Ta₃Nb₇ in #12 (-0.5% (010) biaxial strain) was studied in PET-MAD-S 1.6 (machine-learned potential), where its strain energy per atom equals 0.280 meV atom⁻¹ and its avg. in-plane stress (+ = tension) equals -0.487 GPa.

Within PET-MAD-S 1.6 (machine-learned potential), HfTiZr₂Ta₄Ge₄ in #99 (ε = +2% along [100], all other strain components zero) is found to have a strain energy per atom of 3.335 meV atom⁻¹ and an applied uniaxial stress (σ > 0 for tension) of 2.927 GPa.

B20 manganese monogermanide (-1% (111) biaxial strain) was studied in r2SCAN (remark: doubtful), where its strain energy per atom equals 1.751 meV atom⁻¹ and its avg. in-plane stress (+ = tension) equals -2.039 GPa.

Within PET-OMat-S+D3(BJ) (machine-learned potential), Mg2HgZnS4 in I-42m (+0.75% shear strain between [100] and [001]) is found to have a strain energy per atom of 0.106 meV atom⁻¹ and a shear stress of 0.208 GPa.